RPBE//rev-vdW-DF2 gives CH2CHCHCHCHCHCC adsorbed on Cu(111) (remark: the same calculation in rev-vdW-DF2 missed its lab check) a formation energy w.r.t. CH4(g) + H2(g) of 12.86 eV.